First-principles data

| compound | system | method | remark | shortest bond length Ru-Ru [Å] | longest bond length Ru-Ru [Å] | bond length Ru-F (to the adsorbate) [Å] |
|---|---|---|---|---|---|---|
| adsorbate-free Ru(0001) | surface Ru atom (bonded to 9 Ru, and to F of the adsorbate; level with the adsorbate-free surface's top heavy atom; one of 9 alike) beside reacted SF6 (split into F3S (on Ru) and 3 × F (on Ru)), coverage 0.99 per nm² | r2SCAN+rVV10 | other products may be lower | 2.55 | 2.78 | 2.28 |